Simulation summary

Within vdW-DF2, BuPO3H2 adsorbed on Mo(110), with half a layer of O in threefold hollows (2×1) (coverage 0.55 per nm², intact) (remark: at best metastable, as a reacted form is lower in r2SCAN+rVV10) is found to have a shortest bond from adsorbate O to surface Mo of 2.25 Å.